Simulation summary

Q: What does DFT (PBEsol) give for the strained Rh/Ni₂/Co₁/Re₁/Au₁/Ag₁ multilayer (ε = +1.5%)?
A: The strain energy of magnet and cap is 2.32 J/m².